DFT results

gaseous InCl3(CO)⁺ (doublet, cation of: carbonyltrichloroindium) was studied in ωB97X-D3(BJ), where its highest Hirshfeld spin population among the chlorine atoms equals 0.50 and its Hirshfeld Nα − Nβ for the carbonyl ligand equals 0.00.
gaseous BCl2(O2CH)⁺ (doublet, cation of: dichloro(formato)borane) was studied in ωB97X-D3(BJ), where its highest Hirshfeld spin population among the chlorine atoms equals 0.42 and its Hirshfeld spin population on the formato ligand equals 0.56.
Within ωB97X-D3(BJ), gaseous WCl5(OEt)⁺ (doublet, cation of: pentachloro(ethoxo)tungsten) (remark: the ion is at best metastable) is found to have a highest Hirshfeld spin population among the chlorine atoms of 0.50 and a net Hirshfeld spin of the OC2H5 fragment of 0.00.
gaseous TaCl4(NEtMe)⁻ (doublet, anion of: tetrachloro(ethylmethylamido)tantalum) was studied in ωB97X-D3(BJ), where its highest Hirshfeld spin population among the chlorine atoms equals 0.06 and its Hirshfeld spin population on the NEtMe ligand equals 0.07.
gaseous HfCl4(CO)⁺ (doublet, cation of: carbonyltetrachlorohafnium) was studied in ωB97X-D3(BJ), where its highest Hirshfeld spin population among the chlorine atoms equals 0.51 and its Hirshfeld Nα − Nβ for the carbonyl ligand equals 0.00.
Within ωB97X-D3(BJ), gaseous TiCl3(OSiMe3)⁻ (doublet, anion of: trichloro(trimethylsiloxo)titanium) is found to have a highest Hirshfeld spin population among the chlorine atoms of 0.04 and a Hirshfeld spin population on the trimethylsiloxo ligand of 0.01.
Within ωB97X-D3(BJ), gaseous MoCl3(OEt)⁺ (doublet, cation of: trichloro(ethoxo)molybdenum) is found to have a highest Hirshfeld spin population among the chlorine atoms of 0.10 and a net Hirshfeld spin of the OC2H5 fragment of 0.03.
Within ωB97X-D3(BJ), gaseous Zr(tBu)Cl3⁺ (doublet, cation of: (tert-butyl)trichlorozirconium) is found to have a highest Hirshfeld spin population among the chlorine atoms of 0.04.
gaseous MoCl3(NH2)⁺ (doublet, cation of: amidotrichloromolybdenum) was studied in ωB97X-D3(BJ), where its highest Hirshfeld spin population among the chlorine atoms equals 0.10 and its amido ligand spin population (Hirshfeld) equals 0.01.
gaseous MoCl5(OMe2) (name: pentachloro(dimethyl ether)molybdenum) was studied in ωB97X-D3(BJ), where its highest Hirshfeld spin population among the chlorine atoms equals 0.07 and its Hirshfeld spin population on the dimethyl ether ligand equals 0.01.
gaseous SiCl3(NH2)⁺ (doublet, cation of: aminotrichlorosilane) was studied in ωB97X-D3(BJ), where its highest Hirshfeld spin population among the chlorine atoms equals 0.10 and its amido ligand spin population (Hirshfeld) equals 0.86.
gaseous InCl3(OH2)⁺ (doublet, cation of: aquatrichloroindium) was studied in ωB97X-D3(BJ), where its highest Hirshfeld spin population among the chlorine atoms equals 0.50 and its Hirshfeld spin population on the aqua ligand equals 0.0.
Within ωB97X-D3(BJ), gaseous SnCl3(NCO)⁻ (doublet, anion of: trichloro(isocyanato)tin) is found to have a highest Hirshfeld spin population among the chlorine atoms of 0.22 and a Hirshfeld spin population on the isocyanato ligand of 0.04.
Within ωB97X-D3(BJ), gaseous SiCl3(NCO)⁺ (doublet, cation of: trichloro(isocyanato)silane) is found to have a highest Hirshfeld spin population among the chlorine atoms of 0.29 and a Hirshfeld spin population on the isocyanato ligand of 0.70.
gaseous ScCl3(SMe2)⁻ (doublet, anion of: trichloro(dimethyl sulfide)scandium) was studied in ωB97X-D3(BJ), where its highest Hirshfeld spin population among the chlorine atoms equals 0.03 and its Hirshfeld spin population on the dimethyl sulfide ligand equals 0.10.
gaseous MoCl5(AsH3)⁻ (triplet, anion of: (arsine)pentachloromolybdenum) was studied in ωB97X-D3(BJ), where its highest Hirshfeld spin population among the chlorine atoms equals 0.12 and its Hirshfeld spin population on the arsine ligand equals 0.01.